Compound	Space group	Method	⟨ε2^inter⟩ (λ = 800–2500 nm)	Spectrally averaged (700–1350 nm) volume-normalised absorption of a small nanosphere in water [μm² per μm³]	Spectrally averaged (400–700 nm) volume-normalised absorption of a small nanosphere in water [μm² per μm³]
Ca2Pd2Al	C2/c	DFT-r2SCAN	45.1	4.2	32.4
Ti2AlN	P63/mmc	DFT-r2SCAN	25.3	6.0	13.2
cubic double perovskite Ba2YIrO6	-	DFT-r2SCAN	0.3	1.1	9.4
SrPd2Al2	I4/mmm	DFT-r2SCAN	39.3	2.4	36.8
PtCdIn	F-43m	DFT-r2SCAN	27.1	2.2	29.8
Ga3HfN4	P3m1	DFT-r2SCAN	4.5	14.0	14.4
CaHf2S4	P2/m	DFT-r2SCAN	1.9	24.4	8.3
Ti2TaMo2S2	I4/mmm	DFT-r2SCAN	22.5	5.5	13.4